Simulation summary

When Be4 K1 Li2 Na1 P3 Sb1 (space group Cm) is calculated with PET-OMAD-S (machine-learned potential) (remark: doubtful: the cell and its end members may not have kept one structure), the E_mix (ref. KNaLi₂Be₄P₄ and KNaLi₂Be₄Sb₄, both C2/m) is 28.42 meV/atom.